Simulation summary

Calculations on CoIrGe2 [No. 4] with MACE-MPA-0 (machine-learned potential) yield a lowest zone-centre optic mode frequency (negative when imaginary) of 71.85 1/cm.